First-principles data

r2SCAN predicts that the (110) facet of CaYCu₂Ga₄ [Amm2] (8.9-Å-thick slab) has an E_surf of 1.31 J m⁻².

PET-MAD-S 1.6 (machine-learned potential) gives V_Pd (q = 0) in HfPd₃ [Pm-3m] (supercell size: 32 atoms, chemical potential limit: Hf-rich) a defect formation energy of 1.21 eV.

rVV10 gives PtTa₂S₄Se₂ [C2/m] a formation enthalpy of -0.86 eV atom⁻¹.

DD-PBE0 gives CsNbP₂O₈ [C2/m] a calculated maximum bandgap in the neighbourhood of the Fermi energy of 5.857 eV and a calculated E_gap (HOMO-LUMO) of 5.857 eV.

PBEsol gives the (100) facet of AgCu₂Al₂ [P4/mbm] (3.6-Å-thick slab) a density of states within about 0.2 eV of the Fermi energy of 0.333 states/eV per atom.

r²SCAN+SOC gives Cu_Mo in MoIr₃ [P6₃/mmc] (substitution level 1/6) a density of states within about 0.4 eV of the Fermi energy of 0.585 states/eV per atom.

sX-LDA gives the (001) surface of Rb2CdF4 [I4/mmm] (20.7 Å film) an ionization energy of 7.81 eV.

mBEEF predicts that SnInSbTe₄ [R3m] (remark: doubtful: it includes the strain energy of another functional's geometry) has a formation enthalpy of -0.20 eV atom⁻¹.

HSE06+D3(BJ) gives Pb substituting for Sb (site 2 of 2) in AuSb4Te7 [P-3m1] (1 in 12) an energy of substitution of -0.41 eV.

r2SCAN predicts that the (110) facet of LiZrPtGa [F-43m] (4.4-Å-thick slab) has an E_surf of 1.62 J m⁻².

HSE06 gives LaB₂ [P6/mmm] an atomic volume of 13.7 Å³ per atom.

PBEsol predicts that Te_S (next to 1 Sb) in a sheet of SbS₂ (substitution level 1/20) has an energy of substitution of 0.60 eV.